First-principles data

With r2SCAN, we obtain for Ho3Pd2Ga9 [Immm, No. 71] a permittivity at 633 nm (ε1) of 0.69 and a permittivity at 633 nm (ε2) of 36.

Calculations on ZrNbSnC [P-3m1] with r2SCAN yield a colour CIELAB (L*) of 74, a colour CIELAB (a*) of 1, a colour CIELAB (b*) of -1 and a colour CIELAB (C*) of 1.

Calculations on CaTe3O8 [C2/c] with r2SCAN yield an electron density of states mass of 0.59 m_e, an effective density of conduction states at 300 K of 1.1e+19 per cm³, a distance to the next conduction band of 0.07 eV, a hole mass of 1.2 m_e, a hole density of states mass of 6.0 m_e and an effective density of valence states at 300 K of 3.7e+20 per cm³.

Calculations on KCoInCl6 [C2, No. 5] with r²SCAN+U+rVV10 shifted to the HSE06 gap yield a refractive index at 589 nm (along c) of 1.73, a refractive index at 589 nm (along a) of 1.76 and a refractive index at 589 nm (along b) of 1.76.

With r2SCAN, we obtain for HfRhAs [Pnma, No. 62] an elastic constant (C11) of 275 GPa, an elastic constant (C12) of 153 GPa, an elastic constant (C13) of 133 GPa, an elastic constant (C22) of 286 GPa, an elastic constant (C23) of 151 GPa and an elastic constant (C33) of 331 GPa.

Calculations on Cs3MgH5 [I4/mcm] with r2SCAN yield a nearest neighbours (Mg–H) of 1.85 Å and a nearest neighbours (Cs–H) of 3.06 Å.

With r2SCAN, we obtain for Rh5PdIn6 [Cmmm, No. 65] a formation energy of -0.51 eV per atom.

Calculations on Mg6PtIn [R-3m, No. 166] with r2SCAN yield a formation energy of -0.29 eV per atom.

With r2SCAN, we obtain for FeCo3P4 [Pm, No. 6] a bulk modulus of 211 GPa.

Calculations on Pd2CuAu3 [Cmmm, No. 65] with r2SCAN yield a states at the Fermi level per eV per atom of its element (Pd 4d) of 0.48, a states at the Fermi level per eV per atom of its element (Cu 3d) of 0.088 and a states at the Fermi level per eV per atom of its element (Au 5d) of 0.12.

With r2SCAN, we obtain for TiTaNiPd [P4mm, No. 99] an absorption of a small sphere in water (400 to 700 nm) of 12 μm²/μm³ and an absorption of a small sphere in water (700 to 1350 nm) of 4.2 μm²/μm³.

With r2SCAN, we obtain for Mo2GaC [P-6m2, No. 187] (remark: metallic, and in good metals electrons carry most of the heat) an electronic thermal conductivity by Wiedemann Franz at 300 K of 24 W/(m K), a bulk over shear modulus of 1.89, a longitudinal sound speed of 6.63 km/s, a transverse sound speed of 3.69 km/s, a mean sound speed of 4.11 km/s, a Debye temperature of 520 K and a minimum lattice thermal conductivity of 1.4 W/(m K).